First-principles data

r²SCAN+rVV10 predicts that trigonal CsMgInCl6 (P312) has a hole effective mass in the ab plane of 4.4 m0.

r²SCAN+U predicts that monoclinic Na2YMnO4 (C2/c) has a mh* at 17° from [101] of 4.3 m0, a mh* at 7° from [10−1] of 13 m0 and a hole mass along the b-axis of 18 m0.

r²SCAN+rVV10 predicts that Cs3Er2Br9 (R-3c) has a hole effective mass in the ab plane of 1.8 m0 and a c-axis hole effective mass of 2.3 m0.

r²SCAN+rVV10 predicts that SnSeS (P63mc) has a hole effective mass in the ab plane of 1.3 m0 and a c-axis hole effective mass of 5.2 m0.

DFT (r2SCAN) gives K3MnN3 (C2/m) a mh* at 12° from [101] of 4.3 m0, a hole mass along the b-axis of 11 m0 and a mh* at 5° from [10−1] of 28 m0.

DFT (r2SCAN) gives HgVAsO6 (P312) a hole effective mass in the ab plane of 1.4 m0 and a c-axis hole effective mass of 0.65 m0.

r²SCAN+rVV10 gives monoclinic RbTl2InBr4 (P2/m) a mh* at 13° from [10−1] of 0.39 m0 and a hole mass mh (⊥ to that direction) of 0.40 m0.

DFT (r2SCAN) gives tetragonal Sr3BN3 (P4/mmm) a hole effective mass in the ab plane of 0.56 m0.

r²SCAN+rVV10 predicts that monoclinic Cs2HoTmSe4 (P2/m) has a hole effective mass along the a axis of 0.50 m0, a hole mass along the b-axis of 0.50 m0 and a hole effective mass mh* normal to the (001) plane of 3.9 m0.

r²SCAN+rVV10 predicts that trigonal Nb3SIBr3Cl3 (P3m1) has a hole effective mass in the ab plane of 7.1 m0 and a c-axis hole effective mass of 9.7 m0.

r²SCAN+U+rVV10 gives monoclinic CoTiI6 (C2/m) a hole mass 2° off the bc-plane normal of 1.1 m0, a hole mass along the b-axis of 1.2 m0 and an effective mass of holes at 2° to the c-axis of 1.4 m0.

DFT (r2SCAN) gives Ba2CaCu2HgO6 (Hg1212) a hole effective mass in the ab plane of 0.32 m0.